Task: estimate the PBEsol result for orthorhombic Mg$_{2}$HgZnSe$_{4}$ [Pmm2].
Answer: formation energy from the elements -0.81 eV/atom

Task: estimate the PBEsol result for orthorhombic Sr$_{2}$SnTe$_{3}$ [Immm].
Answer: formation energy from the elements -1.23 eV/atom

Q: What does PBEsol give for tetragonal Zn$_{8}$SeTe$_{7}$ [P-4m2]?
A: The formation energy from the elements is -0.43 eV/atom.

Q: What does optB88-vdW give for NiAs-type SnCu?
A: The formation energy from the elements is 0.05 eV/atom.

Task: estimate the HSE06 result for rhombohedral MgHgS$_{2}$ [R-3m].
Answer: formation energy from the elements -0.86 eV/atom

Q: What does r2SCAN give for ordered Zn0.25Cd0.75S0.25Se0.25Te0.5 [Cm]?
A: The formation energy from the elements is -0.66 eV/atom.

Q: What does LDA give for orthorhombic Cs$_{2}$NaInBr$_{3}$Cl$_{3}$ [Fmm2] (remark: doubtful: it includes the strain energy of another functional's geometry)?
A: The formation energy from the elements is -1.75 eV/atom.

Q: What does LAK give for Mo2P3 [P-6m2]?
A: The formation energy from the elements is -0.53 eV/atom.

Q: What does PBEsol give for tetragonal Ta$_{2}$NbVN$_{4}$ [P4mm] (remark: not the ground state; doubtful)?
A: The formation energy from the elements is -1.13 eV/atom.

In experiments on NaAlH4 (I41/a), the formation enthalpy is -115.5 kJ/mol (298 K).
Q: What does r²SCAN+D3(BJ) give for NaAlH4 [Cmcm]?
A: The formation energy from the elements is -0.20 eV/atom.

Task: estimate the RPA@r²SCAN result for rhombohedral Cu$_{3}$Si$_{2}$ [R-3m].
Answer: formation energy from the elements 0.15 eV/atom

Task: estimate the LDA result for rhombohedral InGa$_{3}$N$_{2}$As$_{2}$ [R3m].
Answer: formation energy from the elements -0.06 eV/atom